DFT results

| compound | space group | method | formation energy from the elements [eV atom⁻¹] |
|---|---|---|---|
| orthorhombic In$_6$P$_5$As | C222 | PET-OMat-S (machine-learned potential) | -0.2 |
| orthorhombic Sr$_2$ZrSnO$_6$ | Pmm2 | DFT-PBEsol | -2.8 |
| trigonal HgZnS$_2$ | P3m1 | PBE+D3(BJ) | -0.5 |
| Ba2FeNbO6 | Amm2 | DFT-PBE | -2.5 |